{"compound": "rhombohedral Sb3AsO6", "space_group": "R-3m, no. 166", "method": "an optimally tuned hybrid (PBE-based)", "tuned percentage of short-range HF exchange [%]": 38.7, "spread of the Wannier function used for tuning [Å²]": 3.27}
{"compound": "orthorhombic lead magnesium niobate", "space_group": "Cmmm, no. 65", "method": "an optimally tuned hybrid (PBE-based)", "tuned percentage of short-range HF exchange [%]": 21.6, "spread of the Wannier function used for tuning [Å²]": 1.37}